Calculated properties

Rb2Li2RhO4 (C2/m, #12); DFT (PBEsol); mean bond length between the Rb site and its 8 nearest neighbours: 2.897 Å